Computed values

r2SCAN predicts that Ni2KSb2P2 (Immm, No. 71) has an average volume per atom of 22 Å3/atom.

LDA gives PtRhMnTa (Pmmm, No. 47) (spins parallel) a max. atomic spin moment ms of 2.093 μ_B.

PBEsol gives Sn4NiPd2 (R-3m, No. 166) (+4.5% uniaxial strain along [1-100], other dimensions held) a calculated band gap of 0.0 eV.

HSE06 gives PtFe3Hf4 (P4/mmm, No. 123) an average volume per atom of 16 Å3/atom.

PBEsol predicts that HgCd2Mg3Te6 (Cm, No. 8) (+1.5% uniaxial strain along [100]) has an average electron effective mass of 0.10 m_e.

MEAM (force field) predicts that Fe3Co (R-3m, No. 166) has an average volume per atom of 12 Å3/atom.

rVV10 gives C9H7P3 (P-1) a calculated smallest valence-to-conduction band gap at the same k-point of 1.106 eV.

HSE06 predicts that InCu7 (Fm-3m, No. 225) has a density of states N(E) averaged over approximately EF ± 0.2 eV of 0.172 states/eV per atom.